Calculations on a Ga atom (in Cl3Ga; bonded to 3 Cl, and to Ge of the surface) of reacted GaCl3 (inserted into a surface Ge-Si bond) on H-terminated Si₀.₅Ge₀.₅(100)-(2×1) (one H per dimer atom) (surface coverage 0.82 nm⁻²) with r²SCAN+rVV10 (remark: one random arrangement of the alloy; other products may be lower) yield a d_min(Ga–Cl) of 2.15 angstrom, a maximum Ga–Cl bond length of 2.57 angstrom, a distance from adsorbate Ga to the bonded surface Ge atom of 2.40 angstrom and a vertical distance above the highest heavy atom of the adsorbate-free surface of 2.3 angstrom.